Simulation summary

A Ga atom (neighbours O at 1.87, 1.88, 1.91, 1.94 and 2.30 Å; nearest metal Zn at 2.98 Å; 2.84 Å from the defect) at interstitial H (charge +1; as a hydroxyl; nearest metals Ga at 2.3 Å, In at 2.5 Å, In at 2.5 Å, Ga at 2.6 Å and Ga at 2.8 Å) in amorphous In-Ga-Zn-O (In:Ga:Zn = 1:4:1) was studied in r²SCAN ΔSCF (remark: not checked against measurements; a learned potential made the glass; without the cell's charged background, about 0.2 eV higher per unit of positive charge), where its Ga 2p core-level binding energy shift relative to the Ga average in the defect-free film equals 0.47 eV.